First-principles data

Crystal	Space group	Case	Method	Remark	Single-band carrier concentration at 295 K from the absolute value of the mean RH [×10²² cm⁻³]	μ_Hall/ℓ (T = 295 K, MFP ℓ in nm) [cm²/Vs]
orthorhombic SrNbO3	#62	r2SCAN cell and atomic positions, with b > c > a	LAK + Boltzmann transport with a constant mean free path	the same calculation in r2SCAN missed its lab check	2.03	2.08
B2 ScPd	-	geometry optimized at the r²SCAN level	HSE06 + Boltzmann transport with a constant mean free path	the same calculation in r2SCAN missed its lab check	15.5	0.515
La3Te4	I-43d	r2SCAN structure	r2SCAN + Boltzmann transport with a constant mean free path	this method missed its lab check; without dispersion, so weakly bound layers or chains may lie too far apart	0.466	4.56
orthorhombic SrNi5P3	#63	r2SCAN cell and atomic positions, with b > c > a	HSE06 + Boltzmann transport with a constant mean free path	the same calculation in r2SCAN missed its lab check	4.29	0.645
Li2Tl	Cmcm	r2SCAN structure, axes a < c < b	PBEsol + Boltzmann transport with a constant mean free path	the same calculation in r2SCAN missed its lab check	3.50	1.24
Y2C3	I-43d	r2SCAN structure	HSE06 + Boltzmann transport with a constant mean free path	the same calculation in r2SCAN missed its lab check	0.256	3.30
hexagonal Os2B3	#194	geometry optimized at the r²SCAN level	PBEsol + Boltzmann transport with a constant mean free path	the same calculation in r2SCAN missed its lab check	1.99	2.06
tetragonal BaCu8P4	#87	geometry optimized at the r²SCAN level	PBEsol + Boltzmann transport with a constant mean free path	the same calculation in r2SCAN missed its lab check; so anisotropic that a polycrystal's value can lie far from the mean	1.94	1.56
orthorhombic Mg5Tl2	#72	geometry optimized at the r²SCAN level, axis convention c < a < b	r2SCAN + Boltzmann transport with a constant mean free path	this method missed its lab check; the bands' parts of the mean Hall coefficient nearly cancel, so unequal scattering could change even its sign	18.7	0.205
B33 ZrPd	-	r2SCAN cell and atomic positions, with b > c > a	r2SCAN + Boltzmann transport with a constant mean free path	this method missed its lab check; the lattice has imaginary phonons at 295 K in one or more functionals	2.93	1.20
tetragonal AuTl2	#140	geometry optimized at the r²SCAN level	r2SCAN + Boltzmann transport with a constant mean free path	this method missed its lab check; the bands' parts of the mean Hall coefficient nearly cancel, so unequal scattering could change even its sign	2.41	1.51
orthorhombic LiCaSi2	#62	relaxed using the r2SCAN functional, b the shortest axis and c the longest	PBEsol + Boltzmann transport with a constant mean free path	the same calculation in r2SCAN missed its lab check; so anisotropic that a polycrystal's value can lie far from the mean	1.05	2.25
trigonal LiYCu2P2	#164	geometry optimized at the r²SCAN level	LAK + Boltzmann transport with a constant mean free path	the same calculation in r2SCAN missed its lab check	0.292	2.10
Ni2In-type Zr2Al	-	geometry optimized at the r²SCAN level	r2SCAN+SOC + Boltzmann transport with a constant mean free path	the same calculation in r2SCAN missed its lab check	5.66	0.867
tetragonal La2Ni5C3	#127	geometry optimized at the r²SCAN level	LAK + Boltzmann transport with a constant mean free path	the same calculation in r2SCAN missed its lab check	0.161	4.52
hexagonal LaMgCu2	#194	geometry optimized at the r²SCAN level	r2SCAN + Boltzmann transport with a constant mean free path	this method missed its lab check; so anisotropic that a polycrystal's value can lie far from the mean	3.65	1.32
BaAg5	P6/mmm	r2SCAN structure	PBEsol + Boltzmann transport with a constant mean free path	the same calculation in r2SCAN missed its lab check; so anisotropic that a polycrystal's value can lie far from the mean	2.07	2.08
D024 ZrPd3	#194	geometry optimized at the r²SCAN level	HSE06 + Boltzmann transport with a constant mean free path	the same calculation in r2SCAN missed its lab check	1.33	1.40
hexagonal Hf4Al3	#191	geometry optimized at the r²SCAN level	HSE06 + Boltzmann transport with a constant mean free path	the same calculation in r2SCAN missed its lab check; the mean Hall coefficient's sign depends on the scattering that is assumed; so anisotropic that a polycrystal's value can lie far from the mean	1.00	2.64
Hf2SnC MAX phase	#194	geometry optimized at the r²SCAN level	LAK + Boltzmann transport with a constant mean free path	the same calculation in r2SCAN missed its lab check	5.03	0.906
hexagonal Hf3Nb2Ga3	#193	geometry optimized at the r²SCAN level	LAK + Boltzmann transport with a constant mean free path	the same calculation in r2SCAN missed its lab check	0.820	2.41
hexagonal Mg2Tl	#189	geometry optimized at the r²SCAN level	PBEsol + Boltzmann transport with a constant mean free path	the same calculation in r2SCAN missed its lab check	7.85	0.553
mitrofanovite Pt3Te4	-	geometry optimized at the r²SCAN level	HSE06 + Boltzmann transport with a constant mean free path	the same calculation in r2SCAN missed its lab check; without dispersion, so weakly bound layers or chains may lie too far apart; so anisotropic that a polycrystal's value can lie far from the mean	1.46	1.94
hexagonal Zr5Pb3	#193	geometry optimized at the r²SCAN level	HSE06 + Boltzmann transport with a constant mean free path	the same calculation in r2SCAN missed its lab check	2.76	0.758